When SrCaFe2O6 (space group P4/mmm, No. 123) is calculated with PBEsol+U, the magnetic moment per atom is 0.81 μB/atom.